Computed values

[DFT-PBEsol] antipolar Pbca phase of ZrO2 with Mg and Mo substituted on 6.25% and 6.25% of the cation sites, respectively, no applied stress, one SQS realization with cell contents Zr28Mg2Mo2O64 (remark: not checked against measurements): energy referenced to the polar Pca21 structure = -4.0 meV per formula unit